Calculated properties

DFT (r2SCAN) run on Al₄AsSb₃ (space group I4̄2m, #121), lead atom occupying an aluminum lattice site, x_Pb = 25% finished: unit-cell edge length a = 6.237 Å, unit cell dimension c = 12.46 Å, average distance from the dopant site to its 4 nearest neighbors = 2.952 Å, relative change in mean atomic volume = 9.129 %